{"compound": "bare anatase TiO2(101) surface", "system": "reaction Ti* + 2 Zn(CH3)2(g) → [2 Zn in Ti's place]* + Ti(CH3)4(g) at a top Ti atom (originally bonded to 5 O), surface area of 1.55 nm² per cell", "method": "ωB97M-V//r2SCAN+rVV10", "remark": "not checked against measurements", "reaction energy ΔE of the surface conversion [eV]": 3.24}